DFT results

Task: estimate the DFT (LDA) result for Al$_{2}$B (#164).
Answer: density 2.90 g/cm³, energy above competing phases 38 meV/atom and states at Fermi level 0.26 per eV per atom

Task: estimate the DFT-r2SCAN result for Be$_{2}$B$_{2}$O$_{5}$ (#9).
Answer: density 3.17 g/cm³, energy above competing phases 81 meV/atom and cohesive energy 6.48 eV/atom

Q: What does DFT-r2SCAN give for NaLa$_{3}$Al$_{6}$Th$_{4}$Si$_{6}$O$_{10}$ (#160)?
A: The density is 5.65 g/cm³, the energy above competing phases is 71 meV/atom, the cohesive energy is 6.04 eV/atom and the states at Fermi level is 0.08 per eV per atom.

As measured, AgP2 (P21/c) has a density of 5.01 g/cm³.
Q: What does r²SCAN+rVV10 give for AgP$_{2}$ (#14)?
A: The density is 5.04 g/cm³, the energy above competing phases is -4 meV/atom and the cohesive energy is 3.46 eV/atom.

In experiments on KGaO2 (Pbca), the density is 3.78 g/cm³.
Task: estimate the r²SCAN+rVV10 result for KGaO2 (Ima2).
Answer: density 3.85 g/cm³ and cohesive energy 4.45 eV/atom

Task: estimate the DFT-r2SCAN result for CdGa$_{2}$GeAs$_{4}$ (#121).
Answer: density 5.41 g/cm³, energy above competing phases 12 meV/atom and cohesive energy 3.05 eV/atom

Task: estimate the DFT-r2SCAN result for Mn$_{3}$Co (#71).
Answer: density 7.18 g/cm³, energy above competing phases 46 meV/atom, cohesive energy 3.73 eV/atom and states at Fermi level 0.49 per eV per atom

Task: estimate the DFT-r2SCAN result for Li$_{2}$MgNb$_{4}$O$_{8}$ (#166).
Answer: density 5.57 g/cm³ and cohesive energy 6.19 eV/atom

Task: estimate the DFT-r2SCAN result for Al$_{7}$O$_{3}$(PO$_{4}$)$_{5}$ (#5).
Answer: density 2.63 g/cm³ and energy above competing phases 37 meV/atom

Q: What does DFT-PBEsol give for Ba$_{2}$BiH$_{2}$ (#139)?
A: The density is 6.01 g/cm³, the energy above competing phases is 28 meV/atom and the states at Fermi level is 0.20 per eV per atom.

As measured, Tc5Si3 (phase not stated) has a density of 8.968 g/cm³ (X-ray).
Task: estimate the DFT-r2SCAN result for Tc$_{5}$Si$_{3}$ (#193).
Answer: density 8.89 g/cm³, energy above competing phases 37 meV/atom, cohesive energy 6.08 eV/atom and states at Fermi level 0.68 per eV per atom

Task: estimate the r²SCAN+rVV10 result for MgGe$_{3}$N$_{4}$ (#19).
Answer: density 4.90 g/cm³, energy above competing phases 116 meV/atom and cohesive energy 4.52 eV/atom

Task: estimate the DFT-r2SCAN result for Ti$_{5}$Al$_{2}$C$_{3}$ MAX phase.
Answer: density 4.16 g/cm³, energy above competing phases 0 meV/atom, cohesive energy 6.19 eV/atom and states at Fermi level 0.31 per eV per atom

Task: estimate the r²SCAN+rVV10 result for CuCrS2 (P21/m).
Answer: density 4.64 g/cm³, energy above competing phases 42 meV/atom and cohesive energy 4.25 eV/atom

Task: estimate the r²SCAN+rVV10 result for BaSb$_{2}$ (#11).
Answer: density 5.96 g/cm³, energy above competing phases -8 meV/atom, cohesive energy 3.49 eV/atom and states at Fermi level 0.08 per eV per atom

Task: estimate the r²SCAN+rVV10 result for MgGa$_{2}$As$_{2}$Te$_{2}$S$_{2}$ (#164).
Answer: density 4.64 g/cm³, energy above competing phases 43 meV/atom, cohesive energy 3.43 eV/atom and states at Fermi level 0.02 per eV per atom

In the lab, LiInSe2 (Pna21) shows a density of 4.47 g/cm³ (orthorhombic).
Task: estimate the r²SCAN+rVV10 result for LiInSe2 (Pna21).
Answer: density 4.48 g/cm³, energy above competing phases -54 meV/atom and cohesive energy 3.44 eV/atom

Task: estimate the r²SCANh result for MnV5O12 (C2).
Answer: density 4.81 g/cm³ and energy above competing phases 23 meV/atom

Experiment gives TiO2 (rutile, P42/mnm) a density of 4.26 g/cm³ (white pigment) and a cohesive energy of 6.63 eV per atom.
Q: What does DFT-r2SCAN give for TiO$_{2}$ (#12)?
A: The density is 3.39 g/cm³, the energy above competing phases is 56 meV/atom and the cohesive energy is 6.73 eV/atom.

Task: estimate the DFT-r2SCAN result for CrAl$_{4}$ (#229).
Answer: density 2.93 g/cm³, energy above competing phases 216 meV/atom and cohesive energy 3.52 eV/atom

Task: estimate the DFT-r2SCAN result for RaSiO3 (P-1).
Answer: density 5.91 g/cm³, energy above competing phases 30 meV/atom and cohesive energy 6.07 eV/atom

Task: estimate the DFT-r2SCAN result for orthorhombic ZnGeN$_{2}$ (#33).
Answer: density 6.05 g/cm³, energy above competing phases -231 meV/atom and cohesive energy 4.04 eV/atom

Q: What does DFT-r2SCAN give for Be$_{3}$Ti$_{4}$N$_{6}$ (#160)?
A: The density is 4.55 g/cm³, the energy above competing phases is 57 meV/atom, the cohesive energy is 6.14 eV/atom and the states at Fermi level is 0.24 per eV per atom.

Q: What does DFT-r2SCAN give for kyanite-type Al$_{2}$GeO$_{5}$ (#2)?
A: The density is 4.43 g/cm³, the energy above competing phases is -12 meV/atom and the cohesive energy is 5.92 eV/atom.